{"formula": "C diffusion along the coincidence interface of Mo(110) with N-terminated wurtzite AlN(000-1)", "case": "domain-matched at 6:5 surface unit cells, 19.5° twist, AlN carrying strains of 1.4% and -0.6%", "xc": "RPBE", "remark": "the same calculation in r2SCAN missed its lab check; an idealized interface; some host atoms leave their sites in the lowest form", "energy difference between interstitial C and the most stable state of C there [eV]": 0.04}